First-principles data

Calculations on the gas-phase dissociative electron attachment e⁻ + PMe2(NiPr2) → PMe2⁻ + NiPr2 with PBE0-D3(BJ)//ωB97X-D3(BJ) (remark: not checked against measurements) yield a thermochemical threshold energy at 0 K of 2.30 eV.
With PBE0-D3(BJ)//ωB97X-D3(BJ), we obtain for the gas-phase dissociative electron attachment e⁻ + YEt2(OH) → YEt(OH) + C2H5⁻ (remark: not checked against measurements) a thermochemical threshold energy at 0 K of 2.95 eV.
Calculations on the gas-phase dissociative ionization e⁻ + Sc(NMe2)3 → Sc(NMe2)2⁺ + NMe2 + 2 e⁻ with r2SCAN-D4//ωB97X-D3(BJ) (remark: not checked against measurements) yield a thermochemical threshold energy at 0 K of 8.71 eV.
With r2SCAN-D4//ωB97X-D3(BJ), we obtain for the gas-phase dissociative electron attachment e⁻ + PH(NEtMe)2 → P(NEtMe)2⁻ + H (remark: not checked against measurements) a thermochemical threshold energy at 0 K of 2.58 eV.
With CCSD(T)//ωB97X-D3(BJ), we obtain for the gas-phase dissociative ionization e⁻ + Nb(NtBu)F → NbF⁺ + NtBu + 2 e⁻ (remark: not checked against measurements; a large triples correction) a thermochemical threshold energy at 0 K of 13.04 eV.
Calculations on the gas-phase dissociative electron attachment e⁻ + BMe2(NC4H8) → BMe(NC4H8) + CH3⁻ (ligand: pyrrolidino) with PBE0-D3(BJ)//ωB97X-D3(BJ) (remark: not checked against measurements) yield a thermochemical threshold energy at 0 K of 4.34 eV.
With r2SCAN-D4//ωB97X-D3(BJ), we obtain for the gas-phase dissociative electron attachment e⁻ + Hf(SiCl3)(NMe2)3 → Hf(SiCl3)(NMe2)2 + NMe2⁻ (remark: not checked against measurements) a thermochemical threshold energy at 0 K of 3.85 eV.
Calculations on the gas-phase dissociative ionization e⁻ + Mg(SiMe3)Cl → MgCl⁺ + SiMe3 + 2 e⁻ with PBE0-D3(BJ)//ωB97X-D3(BJ) (remark: not checked against measurements) yield a thermochemical threshold energy at 0 K of 10.14 eV.
With B2GP-PLYP-D3(BJ)//ωB97X-D3(BJ), we obtain for the gas-phase dissociative electron attachment e⁻ + Co(CO)(NO)(NCMe) → Co(CO)(NCMe)⁻ (rearranged) + NO (NCMe: acetonitrile) (remark: not checked against measurements; a ground state's spin is unsure) a thermochemical threshold energy at 0 K of 1.01 eV.
With B2GP-PLYP-D3(BJ)//ωB97X-D3(BJ), we obtain for the gas-phase dissociative electron attachment e⁻ + ScH(OiPr)2 → Sc(OiPr)2 + H⁻ (remark: not checked against measurements) a thermochemical threshold energy at 0 K of 2.49 eV.
With ωB97M-V//ωB97X-D3(BJ), we obtain for the gas-phase dissociative ionization e⁻ + MnCp(CO)2(PH3) → Mn(CO)2(PH3)⁺ + Cp + 2 e⁻ (remark: not checked against measurements; the double hybrid and the other functionals disagree) a thermochemical threshold energy at 0 K of 9.99 eV.
Calculations on the gas-phase dissociative electron attachment e⁻ + SnCl2(PMe3) → SnCl(PMe3) + Cl⁻ with CCSD(T)//ωB97X-D3(BJ) (remark: not checked against measurements) yield a thermochemical threshold energy at 0 K of 0.47 eV.